DFT results

Calculations on an O atom (bonded to 2 In and 2 Zn; 3.42 Å from the defect) at interstitial H (charge +1; as a hydroxyl; nearest metals Ga at 2.3 Å, Ga at 2.5 Å, In at 3.2 Å, Ga at 3.4 Å and In at 3.5 Å) in a-InGaZnO4 (cooling rate 270 K/ps) with LAK on r2SCAN geometries (remark: such values missed their lab check; a learned potential made the glass; includes a lasting rearrangement of the glass) yield a quadrupole coupling C_Q of ¹⁷O of 2.95 MHz.